[r2SCAN meta-GGA] tetragonal Ni2Pt9In (space group P4/mmm): average partial charge on nickel by Bader partitioning = 0.55 e, average partial charge on platinum by Bader partitioning = -0.25 e, average partial charge on indium by Bader partitioning = 1.15 e